With harmonic transition-state theory on rev-vdW-DF2, we obtain for the reaction SiI3* → SiI2* + I* on Ni-terminated δ-Ni2Si(100) (axes b < a < c) (remark: this method missed its lab check on barriers; no saddle was found on the path) a decadic logarithm of the forward rate coefficient in s⁻¹ at 200 °C of 13.0, a decadic logarithm of the forward rate coefficient in s⁻¹ at 300 °C of 13.1 and a decadic logarithm of the forward rate coefficient in s⁻¹ at 400 °C of 13.1. Calculations on Rh migration by the vacancy mechanism in Mo in Im-3m (on Mo's site, paired with a vacancy of Mo) with r2SCAN yield a Bader charge of Rh in the lowest-energy configuration of -0.93 e, a m_Rh, lowest-energy state of 0.0 μ_B, a relaxation volume in the lowest-energy state of -8.1 Å^3 and a minimum Rh-Mo distance in the ground state of 2.74 Å.